r²SCAN+rVV10 run on (111)-stacked superlattice of perovskite-structured CaTiO3 and CaHfO3, period of 3 + 1 cation planes, relaxed to zero stress (remark: not checked against measurements) finished: energy of formation from the perovskites, 0.75 CaTiO3 + 0.25 CaHfO3 = 48.3 meV per formula unit